DFT results

With LDA, we obtain for a nanosheet of GaSe (bilayer, 180° twist, Se on top of Se) an ionization potential of 5.8 eV.
Calculations on a nanosheet of BiSbSeTe2 with r2SCAN+rVV10 (remark: doubtful) yield an electron affinity of 4.4 eV.